Simulation summary

Formula  Space group  Case  Theory  Remark  Result
W  Im3̄m  periodically ordered alloy containing 1 P_W per 16 W lattice sites, neutral W15P cell of symmetry Pm-3m, in tension along [100], other stresses relaxed  DFT-PBEsol  -  true tensile stress (at 15% tensile strain) 23.4 GPa
a single W adatom on Al(111) under 3% of biaxial compression  -  -  r²SCAN+rVV10  a lower site may have been missed; the adatom is metastable, as it's lower once it enters or rearranges the surface  distance to the nearest Al atom (at its lowest site) 2.30 Å; height above the clean surface's outermost atom (at its lowest site) 1.56 Å; magnitude of its Hirshfeld spin moment (at its lowest site) 0.04 μB
antipolar orthorhombic HfO₂ (Pbca) with 3.12% N substitution on the anion sublattice and 1.56% compensating vacancies on the O sublattice  -  clamped to the polar phase's (111) plane at 0% biaxial strain, in its own lowest orientation, Hf32O61N2 cell  r²SCAN+rVV10  -  volume per cation site 33.10 Å³; mean in-plane stress (positive if tensile) 0.8 GPa
a-SiO₂ with F (reconstructed)  -  one impact of a neutral 50 eV Ar atom, incident along the normal, on a line that passes 0.56 Å from F 1.4 Å below the top and 0.92 Å from Si 2.3 Å below the top, slab at 0 K, depths below the host's highest atom, negative above it  r²SCAN molecular dynamics  one trajectory, not a mean; a learned potential made the glass  gain in potential energy (at 29.5 fs) 17.60 eV; gain in potential energy (at 41.8 fs) 15.39 eV; gain in potential energy (at 70.1 fs) 28.39 eV; gain in potential energy (at 119.4 fs) 25.18 eV; gain in potential energy (at 189.5 fs) 21.54 eV; gain in potential energy (at 251.9 fs) 18.12 eV
aqueous-phase scission of the silicon–germanium bond in SiH₂(GeH₃)-GeH₃ (a molecular model for SiGe) by HF  -  no further explicit waters, etchant at 1 mol/L, direct path with no adduct  ωB97M-V/SMD//B3LYP-D4  this method missed its lab check; ωB97M-V's barriers for Ge and SiGe are far above those from measured etch rates  Gibbs energy barrier at 25 °C (largest rise from the reactants or any minimum reached first) 187.9 kJ/mol; log10 of the Eyring rate per bond in s⁻¹ (25 °C, 1 mol/L of etchant) -20.1; log10 of the second-order Eyring rate constant per bond in L mol⁻¹ s⁻¹ (25 °C, dilute limit) -20.1
α-Al₂O₃  R3̄c  Ge on the Al site next to a vacancy on the O sublattice (Ge_Al–V_O), net spin 1 μB at charge +2 and 0 μB at charge +1  DFT-HSE06  one charge is never the lowest (negative U); such energies were too low in their lab check  vertical emission energy if radiative (electron capture at charge +2) 4.05 eV; vertical photoionization energy (electron release from charge +1) 7.73 eV; vertical emission energy if radiative (hole capture at charge +1) 0.39 eV; vertical photoionization energy (hole release from charge +2) 4.06 eV
gas-phase reaction MoO(NH₂)₃Cl + NH₃ → MoO(NH₂)₄ + HCl  -  -  collision-limit rate theory on r²SCAN-D4//ωB97X-D3(BJ)  the same calculation in ωB97M-V missed its lab check on rates; no saddle was found, and the real rate may be far lower  log10 of an upper bound on the rate constant in cm³ molecule⁻¹ s⁻¹ (100 °C, high-pressure limit) -23.0; log10 of an upper bound on the rate constant in cm³ molecule⁻¹ s⁻¹ (200 °C, high-pressure limit) -20.1; log10 of an upper bound on the rate constant in cm³ molecule⁻¹ s⁻¹ (300 °C, high-pressure limit) -18.1; log10 of an upper bound on the rate constant in cm³ molecule⁻¹ s⁻¹ (400 °C, high-pressure limit) -16.7
H-adsorbed Au(100) (θ = 3.0 H/nm², initially adsorbate-free surface)  -  1.34 nm² cell  r²SCAN+rVV10  -  mean Bader charge before the modification (surface Au bonded to 1 H of the added atoms) -0.05 e; mean Bader charge after the modification (surface Au bonded to 1 H of the added atoms) 0.01 e; mean length of the intact back bonds to Au before the modification (surface Au bonded to 1 H of the added atoms) 2.891 Å; mean length of the intact back bonds to Au after the modification (surface Au bonded to 1 H of the added atoms) 2.923 Å
InP (F-43m) with Y on 1.56% of the In sites (3.1×10²⁰ cm⁻³)  -  periodic array of neutral dopants, at the undoped r2SCAN+rVV10 lattice, no spin-orbit coupling  TASK on r²SCAN geometries  not checked against measurements  mean energy of the Y d level in the conduction band (above the valence band edge) 3.02 eV; bottom of the Y d level in the conduction band (above the valence band edge) 2.78 eV; top of the Y d level in the conduction band (above the valence band edge) 3.08 eV; filling of the Y d level in the conduction band 0.0 %; share on Y of the Y d level in the conduction band 38 %
amorphous GaZnO_x (Ga/Zn = 1/2)  -  O atom (bonded to 2 Ga and 2 Zn; 2.91 Å from the defect) at an O vacancy holding two H (charge +2; as one H on metal and a hydroxyl; the missing O was bonded to 2 Ga and 1 Zn; nearest metals Ga at 1.9 Å, Ga at 1.9 Å, Ga at 2.9 Å, Zn at 3.0 Å and Zn at 3.3 Å)  DFT-r2SCAN  not checked against measurements; a learned potential made the glass; without the cell's charged background, about 0.2 eV higher per unit of positive charge; with the core hole its sign may differ  initial-state O 1s binding-energy shift (relative to its element's mean in the defect-free film) -0.21 eV; initial-state O 1s binding-energy shift (relative to the same atom without the defect) -0.05 eV
am-InGaZnO₄  -  O atom (bonded to 2 In and 1 Zn; 2.93 Å from the defect) at an O vacancy holding one H (charge -1; as H on metal; the missing O was bonded to 3 In and 1 Zn; nearest metals In at 1.7 Å, Zn at 1.7 Å, In at 2.1 Å, In at 2.5 Å and Ga at 3.6 Å)  LAK on r²SCAN geometries  such values missed their lab check; a learned potential made the glass; it may ionize in a larger cell; metals trap two of the electrons, and in HSE06 such forms are almost never as stable as charge +1  quadrupole coupling C_Q of ¹⁷O 4.88 MHz
interstitially incorporated Ga in amorphous Ta₃₉Al₁₄N₄₇  -  relaxed from the largest voids, mean over sites  RPBE on r²SCAN geometries  the same calculation in r2SCAN missed its lab check; a learned potential made the glass; other atoms move most in some hops; single hops understate the barrier to diffusion  barrier of the easiest single hop 1.10 eV; solution energy at the easiest hop's saddle (against bulk Ga) 2.86 eV